{"formula": "hexagonal ZnTi4N3", "sg": "P63/mmc", "xc": "DFT-r2SCAN", "formation enthalpy [eV/atom]": -1.55}
{"formula": "zinc-blende gallium bismide", "sg": "F-43m", "xc": "r2SCAN+rVV10", "formation enthalpy [eV/atom]": 0.01}
{"formula": "triclinic Sn5O2(PO4)2", "sg": "P-1", "xc": "DFT-r2SCAN", "formation enthalpy [eV/atom]": -1.85}
{"formula": "LaSnBi", "sg": "Cmcm", "xc": "DFT-r2SCAN", "formation enthalpy [eV/atom]": -0.84}
{"formula": "ScHfZr", "sg": "Cmcm", "xc": "DFT-r2SCAN", "formation enthalpy [eV/atom]": 0.01}
{"formula": "tetragonal EuTi2Sb2O", "sg": "P4/mmm", "xc": "DFT-r2SCAN", "formation enthalpy [eV/atom]": -1.51}
{"formula": "rhombohedral Ba4O3", "sg": "R-3m", "xc": "DFT-r2SCAN", "formation enthalpy [eV/atom]": -2.32}
{"formula": "monoclinic Zr2TaC2", "sg": "C2/c", "xc": "DFT-r2SCAN", "formation enthalpy [eV/atom]": -0.81}